rhombohedral NbCo3 [#166] | DFT (r2SCAN) | Js: 0.45 T | spin polarisation at the Fermi level: -89 %; vs experimental value: NbCo3 (C15, Fd-3m): saturation moment per atom = 0.128 μB
monoclinic K5PoO6 [#12] | DFT (r2SCAN) | Js: 0.054 T | spin polarisation at the Fermi level: -100 %
La2CuIn [Fm-3m] | DFT (r2SCAN) | Js: 0.025 T | spin polarisation at the Fermi level: 27 %
tetragonal NbRu2Cu [#123] | DFT (r2SCAN) | Js: 0.15 T | spin polarisation at the Fermi level: 15 %
orthorhombic ordered Ba0.8125Ca0.1875 [#38] | DFT (r2SCAN) | Js: 0.007 T
orthorhombic SrLa5Zn6 [#65] | DFT (r2SCAN) | Js: 0.031 T | spin polarisation at the Fermi level: 8 %
tetragonal Gd2Ag [#139] | DFT (r2SCAN) | Js: 2.28 T | spin polarisation at the Fermi level: -12 %
orthorhombic Cs2TlNpBr6 [#59] | r2SCAN+U | Js: 0.10 T